Calculated properties

DFT-HSE06 run on ZnGaInO4 [P2/m, #10], Li-Si pair (Li_Zn–Si_Ga), ordered cations, spin moment of 1 μB in the +1 charge state and 0 μB in the 0 charge state (remark: such values missed their lab check) finished: effective harmonic phonon energy of the q = +1 potential energy curve in the +1/0 configuration coordinate diagram = 24 meV, lattice relaxation energy in charge state 0, starting from the relaxed structure of charge state +1 = 1.42 eV, electron–phonon coupling strength (Huang–Rhys factor) in charge state 0, from the geometry of charge state +1 = 42, effective harmonic phonon energy of the q = 0 potential energy curve in the +1/0 configuration coordinate diagram = 30 meV, luminescence band width at 0 K for capture of an electron by the defect with charge +1 = 0.46 eV
ωB97M-V//ωB97X-D3(BJ) run on post-reactive complex in the gas-phase reaction of InF3 with PH3 to give In(PH2)F2 and HF, singlet state (remark: not checked against measurements) finished: enthalpy relative to the separated reactants at 298 K = -91.1 kJ/mol
transition-state theory on r²SCAN+rVV10 run on lone Bi adatom at a square-microfaceted A step on Re(0001) (remark: this method missed its lab check on barriers) finished: hop frequency per pathway along the bottom of the step at 25 °C = 0.25 s⁻¹, hop frequency per pathway along the bottom of the step at 100 °C = 100 s⁻¹, hop frequency per pathway along the bottom of the step at 250 °C = 97000 s⁻¹, hop frequency per pathway along the bottom of the step at 400 °C = 4.3e+06 s⁻¹
r²SCAN+rVV10 run on a shorted capacitor of wurtzite Al0.86B0.14N (0001) between Si-ended CoSi2(111) electrodes, 8 cation planes thick, ordered alloy with zigzag chains of the rarer cation, fluorite-type CoSi2 strained to fit the film, abrupt single-domain model, at the interface that the polarization points away from (remark: not checked against measurements; the electrode is strained by up to 7.1%; an electrode reconstructed) finished: number of contacts from film N to electrode Si, normalized by interface area = 9.0 per nm², minimum N(film)–Si(electrode) interatomic distance d_min = 1.83 Å, average length of interfacial contacts between N atoms of the film and Si atoms of the electrode = 1.85 Å, number of contacts from film N to electrode Co, normalized by interface area = 3.6 per nm², minimum N(film)–Co(electrode) interatomic distance d_min = 2.15 Å, average length of interfacial contacts between N atoms of the film and Co atoms of the electrode = 2.23 Å
ωB97M-V//r²SCAN+rVV10 run on Hf(NMe2)4 adsorbed on hydroxylated monoclinic ZrO2(001), with 7.5 bridging OH per nm², coverage 0.93 per nm², reacted: HfC8H26N4 (with H2 from the surface, on O) (remark: not checked against measurements; other products may be lower) finished: adsorption energy of the reacted state relative to the gas-phase molecule (negative if exothermic) = -3.38 eV
DFT-HSE06 run on interstitial Mn inside the layer in free-standing monolayer 2H-MoSe2 (remark: the same atoms are lower as another defect; not checked against measurements) finished: binding energy of the free neutral atom to the sheet (positive if bound) = -1.11 eV
harmonic transition-state theory on optB88-vdW//rev-vdW-DF2 run on decomposition of surface-bound BH2I to surface-bound BH2 and iodine adatom on Mo(111) (remark: the same calculation in rev-vdW-DF2 missed its lab check on barriers; no saddle was found on the path) finished: decadic logarithm of the forward rate coefficient in s⁻¹ at 200 °C = 12.9, decadic logarithm of the forward rate coefficient in s⁻¹ at 300 °C = 13.0, decadic logarithm of the forward rate coefficient in s⁻¹ at 400 °C = 13.1, log10 γ at 300 °C, γ = reaction probability per gas-surface collision = 0.0
DFT-r2SCAN run on an extra Bi atom in amorphous W39Si23N38, relaxed from the largest voids, mean over sites (remark: this method missed its lab check; a learned potential made the glass; the glass settled further at some sites; single hops understate the barrier to diffusion) finished: lowest barrier for a single hop = 1.92 eV